According to rev-vdW-DF2, Co_3 cluster on the clean InP(110) surface (lowest form found, including any reaction with the surface) (remark: the same calculation in r2SCAN+rVV10 missed its lab check; an atom lies within the surface; may include a change of the surface itself; it reacts with the surface, and a lower structure may well be missing) has an energy gain per atom on clustering of isolated adatoms (positive if clustering is favorable) of 0.47 eV.
At the PBEsol on HSE06 geometries level, V$_{Ga}$–Se$_{As}$ in zinc-blende AsGa (#216) (charge -1, spin 1/2, about Cs symmetry, nucleus: Se with 3 Ga at 2.48 Å, part of the defect, 3.8 Å from the atom with the most spin) (remark: probably depends on the cell's size; the isotropic part lacks core polarization; in a test radical the isotropic part was over 25% off the all-electron value) shows an A$_{iso}$(⁷⁷Se) of -2.96 MHz and an axial part b of the ⁷⁷Se hyperfine interaction (A∥ = a$_{iso}$ + 2b) of 3.35 MHz.
According to DFT-HSE06, an F-containing As vacancy near the interface of Al$_{2}$O$_{3}$ on an Ga-terminated GaAs(001) surface (1.7 Å into the GaAs from interface 1, the upper cation-terminated (001) face of GaAs against Al2O3) (remark: one site in one model; a metastable level; this method missed its lab check) has a (+2/+1) charge transition level above the VBM of GaAs of 0.73 eV.
At the PBE0-D3(BJ)/SMD//B3LYP-D4 level, aqueous H$_{2}$O$_{2}$ with HCl oxidizing the Ge-Ge bond of the germanium model cluster Ge(GeH$_{3}$)$_{2}$(OH)-GeH$_{3}$ (3 further explicit waters, etchant at 1 mol/L, its parts already together, one-step oxidation) (remark: this method missed its lab check; the change with temperature is unreliable; another saddle is lower in this method; ωB97M-V's barriers for Ge and SiGe are far above those from measured etch rates) shows a log10(k$_{Eyring}$/s⁻¹) per bond at 80 °C with 1 mol/L pre-associated etchant of -7.6.
According to harmonic transition-state theory on r²SCAN+rVV10//rev-vdW-DF2, Mo((CH$_{3}$)$_{3}$CN)2Cl$_{2}$* → Mo((CH$_{3}$)$_{3}$CN)Cl$_{2}$* + (CH$_{3}$)$_{3}$CN* on Mo(110) with 11.4 O nm⁻² preadsorbed (1.75 nm² cell) (remark: the same calculation in rev-vdW-DF2 missed its lab check on clean surfaces' barriers; the layer rearranges into a higher form than its reference, and a lower one may exist; it may split as it lands; the layer has a lower arrangement that the search missed; may be too fast, as any rise to the separated fragments isn't counted) has a log10 of the forward rate constant in s⁻¹ at 200 °C of 2.0, a log10 of the forward rate constant in s⁻¹ at 300 °C of 4.0 and a log10 of the forward rate constant in s⁻¹ at 400 °C of 5.5.
At the r²SCAN+rVV10 level, a rearranged form of amorphous Ta2O5 with OH, after adsorbing 3.1 HCl per nm² (1.27 nm² cell) (remark: one patch of a glass that a learned potential made; the starting surface has a lower form) shows a ⟨q$_{Bader}$⟩ before modification, surface Ta sites taking up 1 added Cl of 3.00 e, an average Bader charge on surface Ta atoms with 1 added Cl, after surface modification of 2.99 e, an initial mean bond distance to back-bonded O neighbours, intact bonds, for surface Ta that takes up 1 added Cl of 1.967 Å and a mean interatomic distance along intact Ta–O back bonds in the modified surface, for surface Ta binding 1 added Cl of 1.979 Å.
At the transition-state theory with Eckart tunneling on ωB97M-V//ωB97X-D3(BJ) level, the gas-phase abstraction from the scandium complex Sc(N(CH$_{3}$)$_{2}$)3 by H, yielding Sc(CH$_{3}$NCH$_{2}$)(N(CH$_{3}$)$_{2}$)2 and H$_{2}$ (remark: not checked against measurements; in ωB97M-V at 300 °C it's limited by collisions, so only an upper bound; overstated, as the saddle lies below the reactants) shows a log10 of the per-collision reaction probability at 100 °C in the high-pressure limit of 0.0, a log10 of the per-collision reaction probability at 200 °C in the high-pressure limit of -0.1, a log10 of the per-collision reaction probability at 300 °C in the high-pressure limit of -0.2 and a log10 of the per-collision reaction probability at 400 °C in the high-pressure limit of -0.4.
At the DFT-HSE06 level, interstitial H near the interface of amorphous Al2O3 on ZnO(11-20) (2.7 Å into the amorphous Al2O3 from interface 1, bonded to 1 O at charge +1, bonded to 2 Al at charge -1) (remark: one site in one model; one charge is only metastable; not converged with the cell's size; this method missed its lab check) shows a (+1/0) charge transition level above the VBM of ZnO of 6.29 eV, a (+1/0) charge transition level below the CBM of ZnO of -3.77 eV, a (+1/0) charge transition level above the a-Al$_{2}$O$_{3}$ VBM of 6.19 eV, a depth of the (+1/0) defect level below the conduction band edge of amorphous Al$_{2}$O$_{3}$ of -0.76 eV, a (+1/-1) charge transition level above the VBM of ZnO of 3.75 eV and a (+1/-1) charge transition level below the CBM of ZnO of -1.23 eV.
According to HSE06 at r²SCAN's lattice, interstitial Si in 3C-SiC (F-43m) (3C polytype, charge 0, C2v symmetry, local vibrational mode: the highest of 4, mainly a stretch of C-Si) (remark: may lie within the host's longitudinal optical band) has a vibrational frequency in the harmonic approximation of 1029 1/cm.
According to DFT-r2SCAN, an unsupported (010) film with a thickness of 1.24 nm, made of Si$_{2}$Ti (#70) (with a the shortest axis and c the longest, 18 atomic layers, both faces Si-terminated and cut 0.72 Å above the next Ti layer, with 4.9 O atoms/nm² adsorbed in an ordered layer on the top face, 300 K, current along [100], by projection on atomic spheres) has a layer-resolved ballistic conductance fraction (layer 12 from the top, Si plane) of 1.5 %, a layer-resolved ballistic conductance fraction (layer 13 from the top, Si plane) of 1.3 %, a layer-resolved ballistic conductance fraction (layer 14 from the top, Ti plane) of 12.8 %, a layer-resolved ballistic conductance fraction (layer 15 from the top, Si plane) of 1.5 %, a layer-resolved ballistic conductance fraction (layer 16 from the top, Si plane) of 1.8 % and a layer-resolved ballistic conductance fraction (layer 17 from the top, Ti plane) of 19.1 %.
According to HSE06 ΔSCF on r²SCAN geometries, an In atom (neighbours O at 2.12, 2.18, 2.29, 2.31 and 2.63 Å; H at 1.72 Å; nearest metal In at 3.38 Å; 1.72 Å from the defect) at interstitial H (charge -1; as H on metal; nearest metals In at 1.7 Å, In at 3.1 Å, In at 3.1 Å, In at 3.2 Å and In at 3.5 Å) in non-crystalline In$_{2}$O$_{3}$ (remark: not checked against measurements; a learned potential made the glass; usually not the lowest form at this charge; includes a lasting rearrangement of the glass; without the cell's charged background, about 0.2 eV higher per unit of positive charge) has an In 3d XPS binding energy shift vs. the mean over In atoms in the defect-free film of -0.07 eV.
At the ωB97M-V/SMD//B3LYP-D4 with no outer waters level, the complexation equilibrium [Sc(C$_{2}$H$_{5}$NO$_{2}$)(OH)(H$_{2}$O)$_{4}$]²⁺ + C$_{2}$H$_{4}$NO$_{2}$⁻ ⇌ [Sc(C$_{2}$H$_{4}$NO$_{2}$)$_{2}$(H$_{2}$O)$_{3}$]⁺ + 2 H$_{2}$O in water (ligand, in any protonation state: glycinate) (remark: this method missed its lab check; the method's mean absolute error on like measurements is 9.3 log units) shows a log10 of the complex formation constant at 25 °C of 11.7 and a standard Gibbs free energy of reaction at 25 °C of -66.9 kJ mol⁻¹.